Calculated properties

Calculations on the (010) surface of LaZn2GaGe (Imm2, #44) (8.6 Å film) with hybrid DFT (HSE06) (remark: doubtful) yield an electronic DOS in a window of about ±0.2 eV centered on the Fermi energy of 0.397 states/eV per atom.